Calculations on Pt on Si's site at the perfect screw dislocation in Si (elemental silicon) [Fd-3m] (Burgers vector 1/2⟨110⟩, line along ⟨110⟩, core structure: glide set, reconstructed with a double period, one defect per 15.4 Å of line) with r2SCAN (remark: not checked against measurements) yield an ε(+1/0) − E_VBM in the bulk of 0.25 eV and an ε(0/-1) − E_VBM in the bulk of 0.66 eV.

With LAK on r2SCAN geometries, we obtain for an O atom (bonded to 4 In; 2.75 Å from the defect) at an O vacancy holding two H (charge 0; as two H on metals; the missing O was bonded to 4 In; nearest metals In at 2.1 Å, In at 2.2 Å, In at 2.4 Å, In at 2.9 Å and In at 3.9 Å) in amorphous In2O3 (remark: such values missed their lab check; a learned potential made the glass) a C_Q(¹⁷O) of 4.17 MHz.

With r2SCAN+rVV10 with HSE06 band edges, we obtain for C in an interstitial position in Ge4SeS3 [P-1] (ordered phase of the alloy) (remark: a lower state may be missing; a charge may not be stable; such peaks were too low in GaN) an emission peak energy for radiative electron capture in charge state -1 of 0.85 eV.

Calculations on a free-standing 0.48 nm thick (10-10) film of Re (rhenium) [P63/mmc] (4 atomic layers thick, outermost Re layer on each side 0.80 Å from the subsurface layer before relaxation) with PBEsol on rescaled r2SCAN geometries (remark: not checked against measurements) yield a formation energy per atom relative to the parent bulk crystal at 0 K of 1.239 eV/atom and an energy relative to bulk, normalised to the nominal surface area (T = 0 K) of 3.25 J/m^2.

With r2SCAN, we obtain for an In atom (bonded to 4 O; to 5 O without the defect; 2.52 Å from the defect) at an O vacancy holding two H (charge +2; as one H on metal and a hydroxyl; the missing O was bonded to 2 In and 2 Zn; nearest metals Zn at 1.9 Å, Zn at 1.9 Å, In at 2.6 Å, In at 2.9 Å and Zn at 3.3 Å) in amorphous oxide of In and Zn in the atomic ratio 1:5 (remark: such values missed their lab check, which had only other elements; a learned potential made the glass; the sign means little, as η is near 1) a QCC C_Q for In-115 of 260 MHz and a η (EFG) of 1.

With RPBE//rev-vdW-DF2, we obtain for the reaction AlHF2* → AlHF* + F* on Al-terminated NiAl(100) (remark: this method puts whole depositions too far uphill) a Δ_rE for separately adsorbed species of -0.31 eV.

With RPBE//rev-vdW-DF2, we obtain for the formation of MoF4* and HF* from MoF5* and H* on the (001) facet of β-Mo2N terminated by both molybdenum and nitrogen (remark: this method puts whole depositions too far uphill) a Δ_rE for separately adsorbed species of 1.07 eV.

With LAK on r2SCAN geometries, we obtain for Si3Ge (P-4m2) with In on 0.521% of the Si sites (1.9×10²⁰ cm⁻³) (ordered alloy, periodic array of neutral dopants, site beside 2 Si and 2 Ge, at the undoped r2SCAN lattice, site symmetry mm2, no spin-orbit coupling) (remark: not checked against measurements; another form is close in energy, and other methods may prefer it; the Fermi level is uncertain) an energy difference between the valence band edge and the Fermi level (E_v − E_F) of 0.074 eV and a CBM position above E_F of 0.927 eV.